DFT results

Si, arsenic–zinc complex (As(Si)–Zn(Si)), charge 0, spin 1/2, about Cs symmetry, nucleus: Si with 4 Si at 2.36 to 2.37 Å, 2.36 Å from the atom with the most spin, mean of 2 alike by HSE06 => Voronoi spin population of the atom 0.040 electrons, PAW-sphere s spin population of the atom 0.001 electrons, local p-channel spin population (PAW-sphere projection) 0.015 electrons, d contribution to the site's PAW-sphere spin magnetisation 0.003 electrons